Computed values

free-standing ZrO₂ slab (parent phase: tetragonal P42/nmc, orientation: (110), cation layers: 6), indexed on a 3.6 × 3.6 × 5.2 Å cell, with 2 NH3 taken up on each face per 26 Å² cell | r²SCAN on r²SCAN+rVV10 geometries (remark: not checked against measurements; it may have no barrier to the lower form; sensitive to the arrangement of H; only metastable) | absolute electrostatic potential energy difference between the vacuum regions on either side of the slab: 0.01 eV
unsupported 5-cation-layer HfO₂ (111) slab cleaved from the monoclinic P21/c phase, with 5 H2O taken up on each face per 49 Å² cell | r²SCAN+rVV10 (remark: not checked against measurements; some molecules are loosely bound and turn easily; sensitive to the arrangement of H) | absolute electrostatic potential energy difference between the vacuum regions on either side of the slab: 0.01 eV | IP − IP_bare (each from the bulk valence band edge and averaged over both faces): -2.01 eV
free-standing Hf₀.₅Zr₀.₅O₂ slab (parent phase: tetragonal P42/nmc, orientation: (101), cation layers: 5), indexed on a 3.6 × 3.6 × 5.2 Å cell, Hf and Zr in alternate planes, with 3 H2O taken up on each face per 45 Å² cell | r²SCAN on r²SCAN+rVV10 geometries (remark: not checked against measurements; it may have no barrier to the lower form; sensitive to the arrangement of H; only metastable) | absolute electrostatic potential energy difference between the vacuum regions on either side of the slab: 0.29 eV